DFT results

compound  symmetry  functional  result
Ba2HgF6  No. 14  r²SCAN  E_form -3.30 eV/atom
CaHfV2O8  No. 82  r²SCAN  bulk modulus B_0 162 GPa